DFT results

r²SCAN+rVV10 gives 1L-PbI2/1L-MoSe2 an interlayer binding energy per unit area of 11.78 meV/Å², a d_int of 3.664 angstrom and an interfacial dipole shift of -0.064 eV.

HSE06 with spin–orbit coupling predicts that In0.875Al0.125As/AlP0.1875Sb0.8125 on Al0.9375Ga0.0625Sb(001) has an Ec(AlP0.1875Sb0.8125) - Ec(In0.875Al0.125As) of 0.982 eV, an Ev(In0.875Al0.125As) - Ev(AlP0.1875Sb0.8125) of -0.118 eV, a computed Eg(In0.875Al0.125As) of 0.356 eV and a computed Eg(AlP0.1875Sb0.8125) of 1.221 eV.

r²SCAN with HSE06 band edges predicts that amorphous SiO2 on Al0.25Ga0.75N(0001) (remark: a learned potential made the glass; doubtful; this method missed its lab check) has an IPE barrier Φe of 6.37 eV.

DFT-r2SCAN predicts that copper in titanium at 450 K has an intergranular segregation free energy of -0.357 eV, a most negative segregation energy of -0.398 eV and a ΔV per solute atom of -6.512 Å3.